First-principles data

## HfO2/SiO2 bilayer on (001) silicon, Hf atom (bonded to 5 O at 1.98 to 2.25 Å; 2.0 Å from the defect's centre; 2.7 Å into the amorphous HfO2 from the SiO2/HfO2 interface nearest the channel's upper face) at an O vacancy (charge 0; 3.5 Å into the amorphous HfO2 from the SiO2/HfO2 interface nearest the channel's upper face) in a stack
r2SCAN ΔSCF on HSE06 geometries results
remark: atoms' shifts narrowly missed their lab check; one small model of the interface; a final state kept from drawing electrons into an empty level; the frozen core made Hf's shifts 21% too large in test molecules
core-level Hf 4f binding-energy shift (relative to the mean line inside the amorphous HfO2 without the defect): -1.08 eV

## monoclinic HfO2(001) on amorphous SiO2, Hf atom (bonded to 6 O at 1.90 to 2.24 Å and 1 H at 1.94 Å; bonded to the added H; 1.6 Å into the monoclinic HfO2 from the interface) at interstitial H (charge -1; 0.4 Å into the monoclinic HfO2 from the interface) in a stack
r2SCAN ΔSCF on HSE06 geometries results
remark: atoms' shifts narrowly missed their lab check; one small model of the interface; the frozen core made Hf's shifts 21% too large in test molecules
core-level Hf 4f binding-energy shift (relative to the same atom without the defect): -0.77 eV